Computed values

1. exposed (111) plane of monoclinic HfO2 (P21/c), with water at a chemical potential of -1.5 eV from a free molecule's energy at 0 K, lowest termination found: r²SCAN+rVV10 (remark: this method missed its lab check) surface energy 1.51 J/m²